Calculated properties

Formula	Space group	Case	Functional	Remark	Result	experimental value
ScTi3Si2	Fmm2	-	PET-OMat-S (machine-learned potential)	-	lowest Γ-point phonon frequency excluding acoustic modes (imaginary reported as negative) 156.7 cm^-1	-
AlB6As7	R3	-	PET-OMat-S (machine-learned potential)	-	elastic constant C44 84.73 GPa; Voigt-Reuss-Hill Poisson ratio ν_VRH 0.179; hardness (Vickers, empirical estimate) 14.11 GPa; speed of sound (longitudinal, polycrystalline) 7.049 km/s; S-wave velocity of the polycrystalline material 4.410 km/s; Debye characteristic temperature from elastic data 583.7 K	-
MnCl3	R-3	-	TPSS	-	total magnetic moment per atom 1.00 μ_B/atom	-
ordered Mg0.5Zn0.5Se	R3m	+2.4% biaxial strain in the (10-10) plane	PBEsol	-	volume 24.8 Å3/atom	-
MgCd2Cl6	C2/m	-	rVV10	-	K0 25 GPa	-
VSi2	Pnma	-	LAK	-	N(E) within ~0.4 eV of EF 0.556 states/eV per atom	-
CdCoF5	Immm	+2.4% shear strain between [010] and [001]	HSE06	-	highest spin moment of any atom 3.338 Bohr magnetons; total energy per atom referenced to zero strain 0.199 meV/atom; shear stress 0.195 GPa	-
PdNi6	C2/m	-	r²SCAN	-	N(E) within ~0.2 eV of EF 1.278 states/eV per atom; spin polarization P close to the Fermi level -77.81 %; highest spin moment of any atom 0.789 Bohr magnetons	-
Mn2PdAl3	P4/mmm	spins alternating (110) planes	PBEsol	-	volume 13.2 Å3/atom	-
Sb2CuCS2	P3m1	-	SevenNet-0 (machine-learned potential)	doubtful: it relaxed to a cell whose proportions differ from the given one's by over 8%	volume 18.8 Å3/atom	-
D022 VPt3	-	-	HSE06	-	N(E) within ~0.2 eV of EF 0.600 states/eV per atom; spin polarization P close to the Fermi level 56.16 %; VRH shear modulus G 111.9 GPa; E_VRH 287.6 GPa; elastic constant C11 331.2 GPa; elastic constant C12 170.9 GPa	-
Ni5PbGe	P4/mmm	-	MACE-MPA-0 (machine-learned potential)	-	elastic constant C44 52.15 GPa; Voigt-Reuss-Hill Poisson ratio ν_VRH 0.363; speed of sound (longitudinal, polycrystalline) 4.472 km/s; S-wave velocity of the polycrystalline material 2.071 km/s; Debye characteristic temperature from elastic data 289.7 K	-
CsGeBi	P63mc	-	HSE06	doubtful: it includes the strain energy of another functional's geometry	formation energy -0.18 eV/atom	-
GaP	R-3m	+4.5% shear strain between [11-20] and [1-100]	LDA	-	calculated smallest valence-to-conduction band gap at the same k-point 0.884 eV	unstrained GaP (F-43m): smallest direct gap = 2.9 eV (300 K)
Ru4CuAl5	P4/mmm	-3% uniaxial strain along [100]	TASK	-	N(E) within ~0.2 eV of EF 0.519 states/eV per atom	-
LiNbPt2	P4/mmm	+2% biaxial strain in the (001) plane, other dimensions held	r²SCAN	-	mean nearest-neighbor separation 2.672 Å; shortest Li nearest-neighbour distance 2.630 Å; maximum first-shell bond length around lithium 2.935 Å	-
Y2ZnSi	P4/mmm	-	SevenNet-0 (machine-learned potential)	-	formation energy -0.56 eV/atom	-
Ge2Si5C	P3m1	at 12 GPa	GFN1-xTB (tight binding)	-	volume 17.8 Å3/atom	-
IrPtSi2	Pmc21	-	SevenNet-l3i5 (machine-learned potential)	-	volume 15.0 Å3/atom	-
Cr2MoAu12	I4/m	-	PET-OMat-S (machine-learned potential)	-	formation energy 0.07 eV/atom	-
MnPbF6	P-1	on the lattice of MnSnF6	HSEsol	doubtful	conduction-band effective mass 1.25 mₑ	-
KHgN3O6	R3	-	PBEsol	-	formation energy -0.60 eV/atom	-
Ru2CuAl3	P4/mmm	-	r²SCAN	-	calculated E_gap 0.00 eV	-
La3Ru2Al3	C2/m	-	PBEsol	-	lowest Γ-point phonon frequency excluding acoustic modes (imaginary reported as negative) 16.49 cm^-1	-